Sr$_{2}$ZrRuO$_{6}$ (I4/m, tetragonal), (001) biaxial strain, ε = +2%
functional: PBEsol
DOS near E$_{F}$ (about ±0.2 eV): 0.263 states/eV per atom
DOS spin polarization near E$_{F}$: -92.90 %
largest on-site spin moment: 1.054 μ_B
total energy per atom referenced to zero strain: 10.01 meV/atom
average of the two in-plane principal stresses (tension taken as positive): 6.288 GPa

CuNiO$_{4}$, 2D slab
functional: PBEsol
DOS near E$_{F}$ (about ±0.2 eV): 0.557 states/eV per atom
DOS spin polarization near E$_{F}$: 44.30 %
largest on-site spin moment: 0.271 μ_B

HfNbN$_{2}$ (P$\bar{6}$m2, hexagonal)
functional: LDA
DOS near E$_{F}$ (about ±0.2 eV): 0.335 states/eV per atom
⟨v$_{F}$⟩: 4.724 10⁵ m/s

CoMn (R$\bar{3}$m, rhombohedral)
functional: PBEsol
remark: doubtful
DOS near E$_{F}$ (about ±0.2 eV): 1.675 states/eV per atom
⟨v$_{F}$⟩: 3.140 10⁵ m/s

NiSi (nickel monosilicide) (Pmmn, orthorhombic)
functional: MS2
DOS near E$_{F}$ (about ±0.2 eV): 0.257 states/eV per atom
⟨v$_{F}$⟩: 5.842 10⁵ m/s

Fe$_{3}$Co$_{4}$Pt (Cmmm, orthorhombic), uniaxially strained by +2.4% along [001], zero transverse strain
functional: AM05
DOS near E$_{F}$ (about ±0.2 eV): 0.703 states/eV per atom
DOS spin polarization near E$_{F}$: -54.71 %
largest on-site spin moment: 2.767 μ_B

La$_{2}$PtO$_{4}$ (I4/mmm, tetragonal)
functional: PBEsol
remark: doubtful
DOS near E$_{F}$ (about ±0.2 eV): 0.281 states/eV per atom

NiCu (P$\bar{6}$m2, hexagonal), (0001) biaxial strain, ε = -1%
functional: LDA
remark: doubtful
DOS near E$_{F}$ (about ±0.2 eV): 1.205 states/eV per atom

PtFe5 (P-3m1), on the lattice of PtCu5
functional: PBE
DOS near E$_{F}$ (about ±0.2 eV): 1.996 states/eV per atom
DOS spin polarization near E$_{F}$: 6.83 %
largest on-site spin moment: 2.111 μ_B

HfZrNbN$_{3}$ (Imm2, orthorhombic), (001) biaxial strain, ε = +0.8%
functional: r²SCAN
DOS near E$_{F}$ (about ±0.2 eV): 0.323 states/eV per atom

HfVB$_{2}$ (Pmn2$_{1}$, orthorhombic), shear strain of +1.5% between the [001] and [010] directions
functional: LDA
DOS near E$_{F}$ (about ±0.2 eV): 0.414 states/eV per atom

Ti$_{3}$GaN$_{4}$ (Pm$\bar{3}$m, cubic), lattice fixed to that of ScTi$_{3}$N$_{4}$
functional: PBEsol
DOS near E$_{F}$ (about ±0.2 eV): 0.456 states/eV per atom

NbNiGe2Si2 (C2)
functional: PBEsol
DOS near E$_{F}$ (about ±0.2 eV): 0.691 states/eV per atom

ZrVN$_{2}$ (P4/mmm, tetragonal)
functional: PBE
DOS near E$_{F}$ (about ±0.2 eV): 0.707 states/eV per atom
⟨v$_{F}$⟩: 3.863 10⁵ m/s

B20 MnSi (P213), -1.5% biaxial strain in the (001) plane, other dimensions held
functional: PBEsol
DOS near E$_{F}$ (about ±0.2 eV): 0.675 states/eV per atom
DOS spin polarization near E$_{F}$: -38.77 %
largest on-site spin moment: 0.918 μ_B
observed: unstrained MnSi (cubic B20, P213): ordered moment 0.4 μB (for Mn, helimagnetic ordered state)

ErS (Fm-3m), +2.4% uniaxial strain along [001], other dimensions held
functional: PBE
remark: not the ground state
DOS near E$_{F}$ (about ±0.2 eV): 3.663 states/eV per atom
⟨v$_{F}$⟩: 0.595 10⁵ m/s
DOS spin polarization near E$_{F}$: -94.29 %
largest on-site spin moment: 2.295 μ_B
total energy per atom referenced to zero strain: 6.249 meV/atom
tension-positive uniaxial stress: 3.770 GPa

Sr$_{2}$FeTeO$_{6}$ (Fm$\bar{3}$m, cubic)
functional: PBE
remark: doubtful
DOS near E$_{F}$ (about ±0.2 eV): 0.253 states/eV per atom
DOS spin polarization near E$_{F}$: -90.08 %

PdAu$_{3}$In (P3m1, trigonal)
functional: r²SCAN
DOS near E$_{F}$ (about ±0.2 eV): 0.333 states/eV per atom

SbGaSe$_{2}$Te (Cm, monoclinic), under uniaxial strain of +2.4% in the [001] direction
functional: PBE+D3(BJ)
DOS near E$_{F}$ (about ±0.2 eV): 0.180 states/eV per atom
total energy per atom referenced to zero strain: 2.424 meV/atom
tension-positive uniaxial stress: 1.267 GPa

rocksalt tin arsenide (Fm$\bar{3}$m, cubic)
functional: r²SCAN
DOS near E$_{F}$ (about ±0.2 eV): 0.307 states/eV per atom
⟨v$_{F}$⟩: 15.10 10⁵ m/s

TiInN$_{2}$ (C2/m, monoclinic), under uniaxial strain of -0.5% in the [010] direction
functional: PBE
DOS near E$_{F}$ (about ±0.2 eV): 0.414 states/eV per atom
total energy per atom referenced to zero strain: 0.305 meV/atom
tension-positive uniaxial stress: -1.602 GPa

hexagonal nickel(II) telluride, (0001) biaxial strain, ε = +1%
functional: vdW-DF-cx
DOS near E$_{F}$ (about ±0.2 eV): 0.622 states/eV per atom
⟨v$_{F}$⟩: 4.846 10⁵ m/s
total energy per atom referenced to zero strain: 2.152 meV/atom
average of the two in-plane principal stresses (tension taken as positive): 1.895 GPa

La$_{2}$FeAlO$_{6}$ (P4/mmm, tetragonal)
functional: WC
DOS near E$_{F}$ (about ±0.2 eV): 0.259 states/eV per atom
DOS spin polarization near E$_{F}$: -57.38 %

Hf$_{2}$ZrVN$_{4}$ (Cmmm, orthorhombic), lattice fixed to that of Hf$_{2}$ZrNbN$_{4}$
functional: PBEsol
DOS near E$_{F}$ (about ±0.2 eV): 0.386 states/eV per atom
DOS spin polarization near E$_{F}$: 6.02 %
largest on-site spin moment: 1.042 μ_B